Calculated properties

* eta-carbide Nb$_{3}$Cr$_{3}$C, Ta$_\text{Nb}$, 1 of 12 replaced: DFT (r2SCAN) lattice constant a 11.49 Å, mean distance from the doped site to its 2 nearest neighbours 2.169 Å, change in volume per atom -0.124 %
* Sn3CuO4, sheet: hybrid DFT (HSE06) density of states within about 0.4 eV of the Fermi level 0.085 states/eV per atom
* silicon phosphide [R3m], 2D sheet, 1 ML: CHGNet 0.3.0+D3(BJ) (machine-learned potential) cleavage energy 0.31 J/m²
* Sr$_{2}$CaPbS$_{4}$ [P2/m], Al$_\text{Pb}$, 25% Al doping: DFT (LDA) calculated widest gap near the Fermi level 1.692 eV, calculated gap between filled and empty levels 0.000 eV
* In2Al3P3Sb2 [R3m], Ge substituting for In (next to 1 P and 3 Sb), 1 in 8: DFT (r2SCAN) calculated widest gap near the Fermi level 0.352 eV, calculated gap between filled and empty levels 0.000 eV
* CuCoS$_{2}$(11$\bar{2}$0) surface [R$\bar{3}$m], 11.6 Å thin film: DFT (PBEsol) surface energy 0.79 J/m²
* Cu$_{2}$Al, (001) slab, ca. 11 Å thick, outermost aluminum exchanged for tin: hybrid DFT (HSE06) calculated band gap 0.00 eV
* NpOI [P4/nmm]: MACE-MPA-0 (machine-learned potential) (remark: doubtful: it includes the strain energy of another functional's geometry) formation energy -2.26 eV per atom
* K$_{2}$NaInSb$_{2}$ [Cmce], Pb$_\text{In}$, 1 of 4 replaced: DFT (r2SCAN) lattice constant a 14.22 Å, lattice constant b 16.55 Å, lattice constant c 7.071 Å, mean distance from the doped site to its 4 nearest neighbours 3.098 Å, change in volume per atom 1.822 %
* MgPb$_{2}$I$_{6}$ [C2/m], 2D sheet, 1 ML: HSE06+D3 calculated band gap 3.35 eV
* ordered ZnGeP$_{1.5}$Sb$_{0.5}$ [C2]: DFT (LDA) elastic Debye temperature 375.1 K
* ordered Ga$_{0.6}$Al$_{0.4}$P$_{0.6}$Sb$_{0.4}$(100) surface [Imm2], 8.1 Å thin film: DFT (r2SCAN) ionization energy 5.36 eV